[PBEsol] orthorhombic SnPb₂STe₂ (space group Imm2, No. 44) (remark: doubtful: it relaxed to a cell whose proportions differ from the given one's by over 8%): volume per atom = 30.0 Å³/atom
[WC] L12 AlCo₃, magnetic moments in a 120° arrangement: computed band gap = 0.00 eV
[SevenNet-l3i5 (machine-learned potential)] Ag4AlGa3Se8 (space group C2): bulk modulus K = 50 GPa
[LDA] KPdAu3C6N6 (space group P312) (remark: doubtful: it includes the strain energy of another functional's geometry): enthalpy of formation = 0.37 eV/atom
[PET-OMat-S (machine-learned potential)] tetragonal Pd₂Co₃Pt₂Ni (space group I4̄m2, No. 119): volume per atom = 13.3 Å³/atom
[PET-OMat-S (machine-learned potential)] rhombohedral Ru₂Co₃Si₁₀ (space group R3̄m, No. 166): volume per atom = 13.8 Å³/atom
[r²SCAN] hexagonal Hf₄ZnGaN₂ (space group P6̄m2, No. 187), +3% axial strain in the [112̄0] direction: average transverse strain = -0.758 %
[HSE06] orthorhombic In₅AlP₅Sb (space group Pmm2, No. 25) (remark: doubtful: it includes the strain energy of another functional's geometry): enthalpy of formation = -0.33 eV/atom
[SevenNet-l3i5 (machine-learned potential)] FeNi3 (space group I4/mmm): enthalpy of formation = -0.08 eV/atom
[PET-OMat-S (machine-learned potential)] tetragonal HfZr₄Ag (space group P4/mmm, No. 123): enthalpy of formation = -0.03 eV/atom
[PBEsol] tetragonal La₂CuAu₃Pb₄ (space group P4̄m2, No. 115): enthalpy of formation = -0.35 eV/atom
[r2SCAN+D3(BJ)] trigonal W₂MoSe₄Te₂ (space group P3m1, No. 156), -0.75% biaxial strain parallel to (0001): hole eff. mass (directional harmonic avg.) = 0.790 m_e, energy difference ΔE with respect to the unstrained lattice = 1.755 meV/atom, average in-plane stress (tensile positive) = -1.585 GPa
[MACE-MPA-0 (machine-learned potential)] tetragonal ZrCo₄Al₅ (space group P4/mmm, No. 123): min. optical phonon freq. at Γ (imag. as negative) = 88.32 cm⁻¹
[SOGGA11] Ca2PdH4 (space group I4/mmm) (remark: without LO-TO splitting): highest optical phonon frequency at Γ = 1708 cm⁻¹
[r2SCAN-L] AuBi (space group P63/mmc): mean density of states in a window of roughly ±0.2 eV centred on E_F = 0.418 states/eV per atom
[HSE06+BSE] trigonal Sr₂CdZnO₂S₂ (space group P3m1, No. 156): n_BSE(589 nm) = 2.403